## Ba8La15SbO32 (R-3m)
HSE results
E_form: -3.14 eV atom⁻¹

## NiIrSi (Pnma)
r²SCAN results
remark: the magnetic order is undecided
maximum atomic magnetic moment μ_max: 0.07 μB
magnetisation μ_0M: 0.03 T
magnitude of the spin polarization at the Fermi level: 9 %
ferromagnetic stabilization energy relative to the lowest competing magnetic order: 0.0 meV per magnetic atom

## holmium gallium telluride (Ho₃GaTe₂) (Immm)
r2SCAN+rVV10 results
density ρ: 8.32 g/cm³
decomposition energy ΔE_d (compound minus competing phases): 20 meV atom⁻¹
total density of states (TDOS) at E_F: 0.25 per eV per atom

## strontium ruthenium silicide (SrRuSi₂) (P2₁/m)
r2SCAN+rVV10 results
K_0: 109 GPa